{"compound": "SrDy2S4", "space_group": "Pnma", "system": "calculated at 600 K", "method": "r2SCAN", "median speed (heat carriers along the best direction) [km/s]": 1.6, "median lifetime (heat carriers along the best direction) [ps]": 3.8}
{"compound": "BPSe4", "space_group": "I-4", "method": "HSE06+SOC", "undoped Seebeck coefficient with scattering by density of states (900 K) [μV/K]": 598}